At the r2SCAN+U level, monoclinic Rb$_6$ZnCoO$_5$ (space group No. 8) shows an energy above hull of 1 meV/atom and a density of 4.11 g/cm³.
At the r2SCAN+rVV10 level, Ge3SCl4 (space group Cc) shows an electron effective mass of 1.80 electron masses.
At the DFT-r2SCAN level, trigonal Ta$_{10}$Al$_6$B (space group No. 162) shows a resistivity times mean free path along worst axis of 30.9 ×10⁻¹⁶ Ω m².
According to DFT-r2SCAN, Na2NpF8 (space group I4/mmm) has an electron effective mass of 35.00 electron masses.
At the DFT-r2SCAN level, orthorhombic LiNpTiS$_4$ (space group No. 74) shows a states at the Fermi level of 0.26 per eV per atom.
According to DFT-r2SCAN, KSc3Cr2O8(OH)6 (space group R-3m) has a distance to the next valence band of 0.09 eV.
At the DFT-r2SCAN level, LaPdGe2 (space group Immm) shows a volume of 21.0 Å³ per atom.
According to GW (G₀W₀@r2SCAN), wurtzite-derived Zn$_3$MoN$_4$ has a calculated band gap of 3.33 eV.
At the DFT-r2SCAN level, TaNb6Mo5 (space group Cmmm) shows a width of hyperbolic range of 0.00 eV and a mean interband ε2 from 800 to 2500 nm of 39.
At the DFT-r2SCAN level, tetragonal Tm$_2$Ni$_2$Sn (space group No. 127) shows a resistivity times mean free path along worst axis of 19.8 ×10⁻¹⁶ Ω m².
According to DFT-r2SCAN, monoclinic KCON$_5$ (space group No. 14) has a field gradient Vzz (K) of 2.01 ×10²¹ V/m², a field gradient's asymmetry (K) of 0.29, a quadrupole coupling size (K) of 2.93 MHz, a highest NQR line (K) of 1.48 MHz, a field gradient Vzz (C) of 1.12 ×10²¹ V/m² and a field gradient's asymmetry (C) of 0.13.
According to DFT-r2SCAN, LaYCo10 (space group Pmmm) has a formation energy of -0.02 eV per atom.